First-principles data

crystal & system & method & result \\
\hline
gas-phase formation of Al(NH2)3 and HCl from Al(NH2)2Cl and NH3 by protonolysis & - & ωB97X-D3(BJ) & Al-N distance (new bond in the first product) 1.77 Å; Al-N Mayer bond order (new bond in the first product) 1.17; Hirshfeld charge on the Al in the first product 0.60 e; H-Cl distance (new bond in the second product) 1.28 Å; H-Cl Mayer bond order (new bond in the second product) 0.99 \\
reactant complex of the gas-phase ligand exchange Sc(Me-amd)Cp2 + AlH3 → ScHCp2 + AlH2(Me-amd) & singlet; Me-amd: N,N'-dimethylacetamidinate & ωB97X-D3(BJ) & Al-N distance (bond that the reaction forms) 2.04 Å; Al-N Mayer bond order (bond that the reaction forms) 0.49 \\
TS2 structure on the Al–N cleavage pathway of AlCl2(H2O)-NHAl(OH)2(H2O) (a molecular model of AlN) reacting with HCl in water & 3 further explicit waters, etchant at 1 mol/L, its parts already together, a path on which the metal first binds the new group; at this point: Al-N breaks & B3LYP-D4/C-PCM & Al-N distance (bond to the leaving group) 3.020 Å; magnitude of the imaginary frequency 112 cm-1 \\